Within r2SCAN on HSE06 geometries, a substitutional vanadium impurity at the Zr site in monoclinic zirconium(IV) oxide (charge +2, spin 1/2, about C1 symmetry, nucleus: Zr with 7 O at 2.01 to 2.32 Å, 2.15 Å from the atom with the most spin) (remark: hardly checked against measurements for such a metal; a lower, rearranged state exists; the isotropic part is numerically unsure by about 3 MHz; the isotropic part lacks core polarization; in a test radical the isotropic part was over 25% off the all-electron value) is found to have an isotropic ⁹¹Zr hyperfine coupling a of 10.4 MHz. A substitutional F impurity at the O site adjacent to a substitutional W impurity at the Hf site (F_O–W_Hf) in hafnium zirconate (HfZrO₄) in Pc (polar orthorhombic phase, Hf and Zr in alternate (001) planes, charge 0, spin 3/2, on the O site with 2 Hf and 1 Zr at a mean 2.11 Å, about C1 symmetry, nucleus: Zr with 7 O at 2.04 to 2.25 Å, 3.35 Å from the atom with the most spin) was studied in HSE06 hybrid DFT (remark: hardly checked against measurements for such a metal; the isotropic part is numerically unsure by about 3 MHz; the isotropic part lacks core polarization), where its isotropic ⁹¹Zr hyperfine coupling a equals -6.38 MHz. F on O's site next to F on O's site in ZrSiO4 in I41/amd (charge +1, spin 1/2, about C2 symmetry, nucleus: Zr with 6 O at 2.14 to 2.33 Å and 2 F at 2.32 Å, with the most spin) was studied in PBEsol on HSE06 geometries (remark: hardly checked against measurements for such a metal; this charge is never the stable one; much of the isotropic part may be the PAW potential's error; the isotropic part is numerically unsure by about 3 MHz; the orbital term is left out, and may be large; the isotropic part lacks core polarization), where its isotropic ⁹¹Zr hyperfine coupling a equals 107 MHz. Within r2SCAN on HSE06 geometries, a substitutional C impurity at the Al site adjacent to a substitutional Zr impurity at the Al site (C_Al–Zr_Al) in α-aluminum(III) oxide in R3̄c (charge -1, spin 1/2, about C1 symmetry, nucleus: Zr with 7 O at 1.91 to 2.82 Å and 1 C at 2.24 Å, part of the defect, 2.24 Å from the atom with the most spin) (remark: this charge is never the stable one; the isotropic part is numerically unsure by about 3 MHz; the isotropic part lacks core polarization; in a test radical the isotropic part was over 25% off the all-electron value) is found to have an isotropic ⁹¹Zr hyperfine coupling a of -17.1 MHz.